InLuPt [P-62m, no. 189], no spin; r2SCAN; calculated energy gap: 0.0 eV
C2CoSc2 [Immm, no. 71], no spin; r2SCAN; ΔEf: -0.2 eV atom⁻¹
CaSe2Sn [R-3m, no. 166]; HSE06; average volume per atom: 27 Å3/atom
MnCrGeO6 [Amm2]; r2SCAN+U; average volume per atom: 9 Å3/atom